Crystal; Space group; Theory; Result
SnSi3O8; P2/m; r2SCAN; effective mass of electrons 0.45 m₀
Zr3CN2; P-3m1; PBEsol; heat of formation -1.7 eV/atom